First-principles data

[PET-OMat-S (machine-learned potential)] tetragonal TaWIr6 in P4/mmm, no. 123: shear modulus (VRH average) = 200.0 GPa, Young's modulus (Voigt–Reuss–Hill average) = 495.5 GPa, elastic stiffness constant C11 = 615.1 GPa, elastic stiffness constant C12 = 115.8 GPa, elastic stiffness constant C13 = 218.4 GPa, elastic stiffness constant C33 = 511.4 GPa
[PBEsol+DMFT] tetragonal CaRhSn in P4/nmm, no. 129: max. long-lived d moment (PM state) = 0.079 μB, maximum equal-time d-shell moment = 1.122 μB, quasiparticle mass renormalization = 1.063
[PBEsol] monoclinic Na2LaSbTe4 in P2/m, no. 10 (remark: without LO-TO splitting): highest-frequency Γ mode without LO–TO splitting = 161 cm⁻¹
[HSE06] triclinic CsSiTe3 in P-1, no. 2: volume per atom = 42 Å3/atom